compound  space group  system  theory  remark  result
wurtzite AlN  P63mc  Zn on Al's site next to a vacancy of Al, charge 0, spin 1, about Cs symmetry, nucleus: Al with 4 N at 1.87 to 1.88 Å, 5.11 Å from the atom with the most spin, mean of 2 alike  HSE06  the ground state is unsure; may be spin-contaminated  ²⁷Al quadrupolar coupling constant 3.03 MHz; asymmetry parameter η 0.76; ∫(ρ↑ − ρ↓) dV over the atom's Voronoi cell 0.001 electrons; l = 0 projected spin population in the atom's PAW sphere -0.003 electrons; p-orbital spin population in the atom's PAW sphere -0.005 electrons; d-orbital spin population in the atom's PAW sphere 0.005 electrons
α-Al2O3  R-3c  O monovacancy adjacent to Zn incorporated on the Al sublattice, charge 0, spin 1/2, about C1 symmetry, nucleus: Al with 5 O at 1.79 to 1.98 Å, 2.79 Å from the atom with the most spin  r2SCAN on HSE06 geometries  -  ²⁷Al quadrupolar coupling constant 5.66 MHz; ∫(ρ↑ − ρ↓) dV over the atom's Voronoi cell 0.079 electrons